Computed values

We ran MS-B86bl on a neutral S-on-P antisite (S_P) in Na2KPO3S (Cm) (vs. pure elements, 32 atoms/cell) (remark: doubtful: it includes the strain energy of another functional's geometry) and found that its formation enthalpy is 5.02 eV.
When a neutral Zn vacancy (site 5 of 6) in CdZn3S3Se (P3m1) (48-atom cell, from the pure elements) is calculated with r2SCAN, the formation enthalpy is 4.21 eV.
When neutral C at an interstitial site (C_i) in Ni7Si (Fm-3m) (32-atom supercell, Ni-rich conditions) is calculated with r2SCAN+rVV10, the formation enthalpy is 1.87 eV.
When a neutral Zn vacancy (V_Zn) in CrZnScO4 (Imma) (vs. pure elements, 28 atoms/cell) is calculated with r2SCAN, the formation enthalpy is 4.66 eV.
When neutral Cu at an interstitial site (Cu_i) in AmOBr (P4/nmm) (vs. pure elements, 24 atoms/cell) is calculated with PBEsol (remark: doubtful), the formation enthalpy is 0.95 eV.
When a neutral Zr vacancy (V_Zr) in Zr2Hf3Sc (P-62m) (vs. pure elements, 48 atoms/cell) is calculated with PBEsol, the formation enthalpy is 2.56 eV.
When a neutral Ru-on-Sc antisite (next to 4 Ir and 4 Ru) in Sc3Ru2Ir (P4/mmm) (24-atom cell, from the pure elements) is calculated with TM (remark: doubtful: it includes the strain energy of another functional's geometry), the formation enthalpy is 2.15 eV.
When a neutral Au-on-Ca antisite (Au_Ca) in Au4YCa3 (Im-3m) (vs. pure elements, 32 atoms/cell) is calculated with PBEsol, the formation enthalpy is 1.22 eV.